Within r²SCAN+rVV10, CH₂B₃N₃ (space group Pmm2) is found to have a shear modulus of elasticity of 78 GPa and a Young's modulus (Y) of 191 GPa. Within r²SCAN, Ag2TaNbO6 (space group R3) is found to have a shear modulus of elasticity of 44 GPa and a Young's modulus (Y) of 120 GPa. Na3Cu3SeS2 (space group Cmcm) was studied in r²SCAN+rVV10, where its shear modulus of elasticity equals 11 GPa and its Young's modulus (Y) equals 29 GPa. CdAl₂GeP₄ (space group I4̄2m) was studied in r²SCAN, where its shear modulus of elasticity equals 45 GPa and its Young's modulus (Y) equals 115 GPa. PbHf(BO₃)₂ (space group R3̄) was studied in r²SCAN, where its shear modulus of elasticity equals 50 GPa and its Young's modulus (Y) equals 130 GPa. Within r²SCAN, Zr3Pt3Sb4 (space group I-43d) is found to have a shear modulus of elasticity of 53 GPa and a Young's modulus (Y) of 141 GPa. Mg₃CdSb₈ (space group P1) was studied in r²SCAN+rVV10, where its shear modulus of elasticity equals 14 GPa and its Young's modulus (Y) equals 37 GPa. Within r²SCAN+U, Cu3TiTa3O11 (space group R-3c) is found to have a shear modulus of elasticity of 48 GPa and a Young's modulus (Y) of 134 GPa.